Simulation summary

When the initial uptake of bis(cyclopentadienyl)ruthenium after the inhibitor (dimethylamino)trimethylsilane (100 Pa; a full layer wherever it stays) on clean ruthenium (0001) versus OH-terminated amorphous SiO<sub>2</sub> (4.1 OH/nm²) (10 Pa precursor partial pressure) is calculated with transition-state theory on r2SCAN+rVV10 (no better than guessing on published processes) (remark: this method missed its lab check on sticking probabilities; first steps on ideal surfaces, not a film's selectivity; one patch of a glass that a learned potential made; the slab has a lower form; this approach missed its lab check on selectivity; uptake on Ru(0001) may be too high; uptake on SiO2 may be too high), the log10 of the relative uptake rate on Ru(0001) versus SiO<sub>2</sub> at 150 °C is 45.0 and the log10 of the relative uptake rate on Ru(0001) versus SiO<sub>2</sub> at 250 °C is 37.3.